With r²SCAN+rVV10//rev-vdW-DF2, we obtain for cyclo-C(CHCH)CH(O)CHCHCHCH adsorbed on Ru(10-15) (remark: the same calculation in rev-vdW-DF2 missed its lab check) a formation energy E_f with respect to gaseous CH4, H2O and H2 of 7.12 eV.
With HISS, we obtain for interstitial F in amorphous InGaZnO4 of low density (4.75 g/cm³) (at a site where it rests at charge -1 as a fluoride ion, with F bonded to In at 2.26 Å, In at 2.28 Å, Fermi level at the conduction band minimum, against ½F2) (remark: a learned potential made the glass; not checked against measurements; one site in one model) a defect formation energy, q = -1 of -4.02 eV.